DFT results

Q: What does DFT-r2SCAN give for Ca on Hf's site next to Sn on Hf's site in monoclinic HfO2 [P21/c] (charge -2)?
A: The net atomic charge from Bader analysis for one O atom 4.3 Å from the center of the defect is -1.35 e.

Task: estimate the r2SCAN on r2SCAN+rVV10 geometries result for an O atom (in CO; bonded to C) of reacted CO (turned into C2H3O (with CH3 from the slab, on Si)) on amorphous SiO2 with surface densities of 2.1 OSi(CH3)3 and 2.1 OH per nm² (coverage = 0.69/nm2) (remark: one small patch, and a learned potential made the glass; the surface is metastable, as it has a lower form; other products may be lower).
Answer: ground-state q_Bader(O) -1.16 e, Bader charge of O with the core hole (hole charge included) -0.67 e and ΔN_Bader of the adsorbate (core-hole state minus ground state, overestimates charge transfer) 0.56

Task: estimate the r2SCAN on r2SCAN+rVV10 geometries result for a surface O atom (bonded to H and Ti, and to Al of the adsorbate; donating an H bond to O; level with the adsorbate-free surface's top heavy atom) beside intact adsorbed AlMe3 on hydroxylated anatase TiO2(001) at a terminal OH coverage of 4.7 nm⁻² (coverage = 0.78/nm2) (remark: the real surface's full reconstruction is left out; at best metastable, as a reacted form is lower).
Answer: ground-state q_Bader(O) -1.37 e and Bader charge of O with the core hole (hole charge included) -0.85 e

Task: estimate the r2SCAN on r2SCAN+rVV10 geometries result for a surface O atom (bonded to H and Ta, and to Zr of the adsorbate; donating an H bond to O; 1.2 Å below the adsorbate-free surface's top heavy atom) beside the adsorbed product of the step O-H* + Zr(NEtMe)4 → O-Zr(NEtMe)3* + HNEtMe on amorphous Ta2O5 surface at a coverage of 4.7 OH per nm² (coverage = 0.79/nm2) (remark: one small patch, and a learned potential made the glass; the surface is metastable, as it has a lower form; the product may have lower forms).
Answer: ground-state q_Bader(O) -1.33 e and Bader charge of O with the core hole (hole charge included) -1.01 e

Q: What does DFT-r2SCAN give for the Al-vacancy pair (AlLa–VLa) in hexagonal lanthana (in the q = -3 charge state)?
A: The net atomic charge from Bader analysis for one O atom 4.3 Å from the center of the defect is -1.40 e, the net atomic charge from Bader analysis for one O atom 4.4 Å from the center of the defect is -1.40 e, the net atomic charge from Bader analysis for one O atom 4.6 Å from the center of the defect is -1.42 e, the net atomic charge from Bader analysis for one O atom 4.8 Å from the center of the defect is -1.37 e, the net atomic charge from Bader analysis for one O atom 5.2 Å from the center of the defect is -1.41 e and the net atomic charge from Bader analysis for one La atom 5.9 Å from the center of the defect is 2.06 e.

Q: What does r2SCAN on r2SCAN+rVV10 geometries give for a surface O atom (bonded to H and 3 Al; donating an H bond to F; 0.2 Å above the adsorbate-free surface's top heavy atom) beside reacted HF (split into F (on Al) and H (on O)) on clean (1-102) face of Al2O3 in the alpha phase (coverage = 0.82/nm2) (remark: other products may be lower)?
A: The ground-state q_Bader(O) is -1.54 e and the Bader charge of O with the core hole (hole charge included) is -0.96 e.

Q: What does r2SCAN on r2SCAN+rVV10 geometries give for an O atom (bonded to C and Hf, and to Ru of the surface; one of 3 alike) of intact adsorbed Hf(OEt)4 on bare Ru(0001) surface (coverage = 0.63/nm2)?
A: The ground-state q_Bader(O) is -1.18 e, the Bader charge of O with the core hole (hole charge included) is -0.74 e, the ΔN_Bader of the adsorbate (core-hole state minus ground state, overestimates charge transfer) is 0.54 and the max–min spread in initial-state O 1s chemical shifts among like atoms is 0.29 eV.

Task: estimate the r2SCAN on r2SCAN+rVV10 geometries result for a surface O atom (bonded to 2 Ga, and to Zn of the adsorbate; 0.1 Å below the adsorbate-free surface's top heavy atom) beside reacted ZnEt2 (split into C2H5Zn (on Ga and O) and C2H5 (on Ga)) on bare (010) face of beta-Ga2O3 (coverage = 0.73/nm2) (remark: the surface is metastable, as it has a lower form; other products may be lower).
Answer: ground-state q_Bader(O) -1.26 e and Bader charge of O with the core hole (hole charge included) -0.78 e

Task: estimate the DFT-r2SCAN result for the Ga-N pair (GaZr–NO) in monoclinic zirconium dioxide [P21/c] (charge state +2, at the O site coordinated by 3 Zr at 2.05–2.16 Å).
Answer: mean Bader charge on the 2 O atoms in the lower-valued of 2 groups at 3.4 Å from the defect centre -1.36 e, net Bader charge of one oxygen atom located 3.4 Å from the center of the defect, for the higher-valued of 2 kinds of site there -1.31 e, net atomic charge from Bader analysis for one Zr atom 3.4 Å from the center of the defect 2.64 e, 2-atom average of the Zr net atomic charge (Bader) at 3.7 Å from the defect center 2.69 e, net atomic charge from Bader analysis for one O atom 4.2 Å from the center of the defect -1.31 e and net atomic charge from Bader analysis for one O atom 5.4 Å from the center of the defect -1.34 e

Q: What does DFT-r2SCAN give for an O atom (bonded to 3 Zr at 2.07 to 2.23 Å; 0.6 Å from the defect's centre; 4.5 Å into the amorphous ZrO2 from the electrode's outer plane) at an O vacancy (3.9 Å into the amorphous ZrO2 from the electrode's outer plane) in a stack of sandwich of non-crystalline ZrO2 between TiN(001) slabs (oxygen content raised by 5.2 atoms per nm²) (remark: one small model of the interface; includes a wider rearrangement of the stack; atoms move off their sites; the defect has rebonded away from its first site)?
A: The q_Bader(O) in the ground state is -1.36 e and the electron gain on the core-hole atom in bands within about 1 eV of the Fermi level is 0.00.

Task: estimate the DFT-r2SCAN result for an O atom (bonded to 2 Hf at 2.02 to 2.15 Å and 1 Zr at 2.03 Å; 3.1 Å from the defect's centre; 4.2 Å into the orthorhombic Hf0.5Zr0.5O2 from the electrode's outer plane that the polarization points away from) at Si on Zr's site (3.2 Å into the orthorhombic Hf0.5Zr0.5O2 from the electrode's outer plane that the polarization points away from) in a stack of orthorhombic Hf0.5Zr0.5O2 capacitor with TiN(111) electrodes and an excess of 5.6 oxygen atoms per nm² (remark: one small model of the interface; the oxide has a head-to-head domain wall).
Answer: q_Bader(O) in the ground state -1.30 e and electron gain on the core-hole atom in bands within about 1 eV of the Fermi level 0.00

Task: estimate the DFT-r2SCAN result for Mg on Si's site next to interstitial O in 4H-SiC [P63mc] (4H polytype, charge 0, on the C site with 4 Si at 1.88 to 1.90 Å and the Si site with 4 C at 1.88 to 1.89 Å, atom: O with 1 C at 1.32 Å, 1 Si at 1.67 Å and 1 Mg at 1.97 Å, part of the defect).
Answer: O Bader charge q (ground state) -1.46 e

Task: estimate the r2SCAN on r2SCAN+rVV10 geometries result for a surface O atom (bonded to 3 Y, and to Si of the adsorbate; 0.2 Å below the adsorbate-free surface's top heavy atom) beside reacted SiMe3Cl (split into C3H9Si (on O) and Cl (on Y)) on fluorinated (111) face of bixbyite-structured Y2O3 carrying 3.1 bridging fluorine atoms per square nanometer (coverage = 0.52/nm2) (remark: other products may be lower).
Answer: ground-state q_Bader(O) -1.60 e and Bader charge of O with the core hole (hole charge included) -0.93 e

Q: What does DFT-r2SCAN give for the Zr-F pair (Zr_In–F_i) in c-indium(III) oxide (charge state 0, at the In site coordinated by 6 O at 2.13–2.23 Å)?
A: The net atomic charge from Bader analysis for one O atom 5.8 Å from the center of the defect is -1.29 e.

Task: estimate the DFT-r2SCAN result for Ga on Mg's site next to a vacancy of O in MgO [Fm-3m] (charge +1, atom: O with 5 Mg at 2.09 to 2.12 Å and 1 Ga at 2.13 Å, 2.1 Å from the defect).
Answer: O Bader charge q (ground state) -1.60 e and Bader charge difference Δq of O (defective minus pristine crystal) 0.07 e

Task: estimate the r2SCAN on r2SCAN+rVV10 geometries result for an O atom (bonded to O, and to Ga of the surface) of intact adsorbed O3 on pristine GaN (10-10) facet (coverage = 1.01/nm2) (remark: at best metastable, as a reacted form is lower).
Answer: ground-state q_Bader(O) -0.56 e

Q: What does r2SCAN on r2SCAN+rVV10 geometries give for an O atom (bonded to C, and to 2 Zn of the surface) of intact adsorbed hexafluoroacetylacetone (enol) on hydroxylated wurtzite ZnO(0001), with 5.6 bridging OH per nm² (coverage 0.92 per nm²) (remark: the slab has an unscreened polarization field; a bond of the surface opens)?
A: The ground-state q_Bader(O) is -1.25 e, the Bader charge of O with the core hole (hole charge included) is -0.76 e and the ΔN_Bader of the adsorbate (core-hole state minus ground state, overestimates charge transfer) is 0.24.

Task: estimate the r2SCAN on r2SCAN+rVV10 geometries result for an O atom (bonded to H and C, and to 2 Ta of the surface) of intact adsorbed iPrOH on bare Ta(110) surface (coverage = 0.81/nm2) (remark: at best metastable, as a reacted form is lower).
Answer: ground-state q_Bader(O) -1.30 e, Bader charge of O with the core hole (hole charge included) -1.03 e and ΔN_Bader of the adsorbate (core-hole state minus ground state, overestimates charge transfer) 0.55

Q: What does r2SCAN on r2SCAN+rVV10 geometries give for a surface O atom (bonded to H and Sn, and to Ga of the adsorbate; donating an H bond to O; 0.1 Å above the adsorbate-free surface's top heavy atom) beside the adsorbed product of the step O-GaEt2* + H2O → O-GaEt(OH)* + C2H6 (earlier: GaEt3 binds at O-H and loses Et as C2H6) on hydroxylated rutile SnO2(110) with 4.7 terminal and 4.7 bridging OH per nm² (coverage = 0.78/nm2) (remark: the product may have lower forms)?
A: The ground-state q_Bader(O) is -1.29 e and the Bader charge of O with the core hole (hole charge included) is -0.83 e.

Task: estimate the DFT-r2SCAN result for the Sc-Ti pair (ScHf–TiHf) in ordered Hf0.5Zr0.5O2 [Pc] (polar orthorhombic phase, alternating Hf/Zr (001) layers, charge state -1).
Answer: net atomic charge from Bader analysis for one O atom 0.9 Å from the center of the defect -1.22 e, net atomic charge from Bader analysis for one O atom 2.1 Å from the center of the defect -1.31 e, net atomic charge from Bader analysis for one O atom 2.4 Å from the center of the defect -1.32 e, net atomic charge from Bader analysis for one O atom 2.5 Å from the center of the defect -1.28 e, net atomic charge from Bader analysis for one O atom 2.6 Å from the center of the defect -1.31 e and net atomic charge from Bader analysis for one O atom 2.8 Å from the center of the defect -1.31 e

Q: What does r2SCAN on r2SCAN+rVV10 geometries give for an O atom (bonded to H and O, and to Cu of the surface; one of 2 alike) of intact adsorbed H2O2 on bare Cu(100) surface (coverage = 0.99/nm2) (remark: at best metastable, as a reacted form is lower)?
A: The ground-state q_Bader(O) is -0.68 e, the Bader charge of O with the core hole (hole charge included) is -0.64 e and the ΔN_Bader of the adsorbate (core-hole state minus ground state, overestimates charge transfer) is 1.01.

Q: What does DFT-r2SCAN give for the H-H pair (H_i–H_i) in cubic scandia [Ia-3] (charge 0, atom: O with 4 Sc at 2.07 to 2.17 Å, 2.2 Å from the defect)?
A: The O Bader charge q (ground state) is -1.37 e and the Bader charge difference Δq of O (defective minus pristine crystal) is 0.01 e.

Q: What does DFT-r2SCAN give for O trapped at a vacancy of Ti in Ti2CN [I41/amd] (O next to 5 Ti, host C displaced off the lattice sites)?
A: The Bader charge on O is -1.36 e and the O Bader volume is 11.5 Å³.

Task: estimate the DFT-r2SCAN result for the Al-Si pair (AlSi–SiHf) in hafnon (hafnium silicate) (in the q = -1 charge state).
Answer: net atomic charge from Bader analysis for one O atom 0.2 Å from the center of the defect -1.56 e, net atomic charge from Bader analysis for one Si atom 1.7 Å from the center of the defect 3.19 e, 3-atom average of the O net atomic charge (Bader) at 2.6 Å from the defect center -1.59 e, net atomic charge from Bader analysis for one Hf atom 2.6 Å from the center of the defect 2.71 e, 3-atom average of the O net atomic charge (Bader) at 2.7 Å from the defect center -1.45 e and 2-atom average of the O net atomic charge (Bader) at 3.0 Å from the defect center -1.42 e